Calculated properties

At the r2SCAN level, ScRh2In in P4/mmm shows a compression modulus of 164 GPa.

At the HSE06 level, NaMnAs in P4/nmm shows a calculated smallest direct gap of 1.85 eV.